DFT results

- Ag1 Au1 Hf1 In1 in #216: DFT-r2SCAN ħω_p 5.31 eV, RMS Fermi velocity 8.22 ×10⁵ m/s, bulk resistivity × electron mean free path 14.4 ×10⁻¹⁶ Ω m²